{"formula": "strontium(10-11) [P63/mmc] on silicon triboride (010) [Imma]", "xc": "r2SCAN+rVV10 with HSE06 band edges", "remark": "this method failed a lab check: a barrier's change between two metals on one substrate", "Schottky barrier height for electrons [eV]": 0.81, "Schottky barrier height for holes [eV]": 1.38}
{"formula": "single-layer palladium disulfide supported on tungsten disilicide (110)", "xc": "r2SCAN+rVV10", "remark": "the sheet didn't stay whole", "W_ad (unrelaxed) [J m-2]": 1.732, "interlayer distance [Å]": 2.272, "contact work function [eV]": 4.302, "vacuum level with the sheet relative to that without it [eV]": 0.785}
{"formula": "largely disordered Pb3Be/a-ZrO2, interfacial oxygen 4.5 nm⁻²", "xc": "r2SCAN with HSE06 band edges", "remark": "a learned potential made the glass; doubtful", "Schottky barrier height for holes [eV]": 3.431}
{"formula": "silicon(001) with a Sc5Si3 overlayer, with segregated Pt", "xc": "r2SCAN", "interfacial energy γ [J m-2]": 0.37}
{"formula": "F-43m GaAs(111)B on R-3m Bi2Se3(0001)", "xc": "r2SCAN+rVV10", "work of separation [J m-2]": 0.22, "shortest film–substrate distance [Å]": 2.55, "interface dipole potential [eV]": 0.34}
{"formula": "interfacial Mo_Ti in TiSi(010)/Si(110)", "case": "1.59×10¹⁴ per cm²", "xc": "r2SCAN", "remark": "an idealized interface; this method failed its lab check", "electron barrier height [eV]": 0.28, "Schottky barrier height to p-type material, φ_Bp [eV]": 0.50}
{"formula": "molybdenum diselenide (0001) [P63/mmc]/silver zinc tin sulfide (001) [I-42m] heterostructure", "xc": "r2SCAN+rVV10 with HSE06 band edges", "VBO (MoSe2 relative to Ag2ZnSnS4) [eV]": -0.10, "CBO (MoSe2 relative to Ag2ZnSnS4) [eV]": -0.02}
{"formula": "PdHg(101) [P4/mmm]/scandium antimonide (100) [Fm-3m] interface", "xc": "r2SCAN+rVV10", "work of separation [J m-2]": 1.52, "shortest film–substrate distance [Å]": 2.77, "V_CPD [eV]": 0.47}